DFT results

* amorphous In-Ga-Zn-O (In:Ga:Zn = 2:1:3), Zn atom (bonded to 4 O at 1.94 to 1.97 Å), quenched sample no. 6, free of defects: HSE06 on r2SCAN geometries (remark: such values missed their lab check; a learned potential made the glass) ⁶⁷Zn quadrupolar coupling constant C_Q 17.9 MHz
* Si–Si bond of the Si cluster SiH(OH)<sub>2</sub>–SiH<sub>3</sub> oxidized by aqueous H<sub>2</sub>O<sub>2</sub> in the presence of F⁻, 3 extra explicit H2O, preassociated etchant at 1 mol/L, multistep oxidation: ωB97M-V/SMD//B3LYP-D4 (remark: this method missed its lab check; the change with temperature is unreliable) ΔG‡(80 °C, largest rise from reactants or any earlier minimum) 73.5 kJ/mol, log10 of the Eyring rate constant per bond (s⁻¹) at 80 °C and 1 M preassociated etchant 2.0
* Li-Ti co-doped wurtzite GaN with 12.5% Li and 25% Ti on the cation sites, zero pressure, single Ga<sub>30</sub>Ti<sub>12</sub>Li<sub>6</sub>N<sub>48</sub> SQS realization, uniform (no nucleation or domain walls) switching through the layered hexagonal structure: r2SCAN+rVV10 volume per cation at the transition state 22.00 Å3, ratio of lattice constants c/a at the transition state 1.331, computed band gap (at the transition state) 1.5 eV
* a-InZnO (In:Zn = 2:1), In atom (bonded to 6 O; 3.60 Å from the defect) at interstitial H (charge -1; as H on metal; nearest metals In at 1.9 Å, In at 1.9 Å, In at 2.5 Å, In at 3.1 Å and In at 3.4 Å): r²SCAN (remark: not checked against measurements; a learned potential made the glass; the structure isn't a minimum in HSE06; usually not the lowest form at this charge; includes a lasting rearrangement of the glass; without the cell's charged background, about 0.2 eV higher per unit of positive charge; with the core hole its sign may differ) In 1s binding energy shift in the initial-state approximation, relative to the In mean in the pristine film -0.45 eV, defect-induced initial-state shift in the In 1s binding energy of the same atom -0.02 eV
* InGaZnO<sub>4</sub> (P2/m), Si-F pair (Si<sub>Ga</sub>–F<sub>i</sub>), ordered-cation model, N↑ − N↓ equivalent to 1 μB at q = +1 and 0 μB at q = 0, q = 0 not in its lowest-energy configuration but a metastable one: DD-r2SCAN (remark: the same atoms are lower as another defect; one vibration describes it poorly; such values missed their lab check) Huang-Rhys parameter for charge state +1, from the relaxed geometry of charge state 0 59, ħω_eff, charge state q = +1, along the +1/0 configuration coordinate 20 meV, Huang-Rhys parameter for charge state 0, from the relaxed geometry of charge state +1 56, ħω_eff, charge state q = 0, along the +1/0 configuration coordinate 33 meV, PL band width W(0 K) for electron capture by the +1 state 0.41 eV
* amorphous In-Ga-Zn-O (In:Ga:Zn = 1:4:1), In atom (bonded to 4 O; 3.16 Å from the defect) at interstitial H (charge +1; as a hydroxyl; nearest metals Ga at 2.4 Å, Ga at 2.4 Å, Ga at 2.8 Å, Zn at 3.0 Å and Ga at 3.1 Å): HSE06 on r2SCAN geometries (remark: such values missed their lab check, which had only other elements; a learned potential made the glass) indium-115 quadrupolar coupling C_Q 245 MHz
* amorphous In-Zn oxide (In:Zn = 1:2), O atom (neighbours Zn at 1.93 Å (which has 4 O), Zn at 1.93 Å (4 O), Zn at 1.94 Å (4 O), In at 2.22 Å (6 O)), defect-free, quenched sample 3, 1 eV broadening, energy scale calibrated to ZnO's measured peak: r2SCAN with a full core hole (remark: such values missed their lab check; a learned potential made the glass) 5th peak energy in O K-XANES (of 5 peaks) 544.0 eV
* surface step RuCl4* + AlH2* → AlH2Cl* + RuCl3* on the Al/Ru-terminated (110) face of RuAl: RPBE//rev-vdW-DF2 (remark: further bonds break past the saddle) ΔE‡ from the separately adsorbed reactants 1.02 eV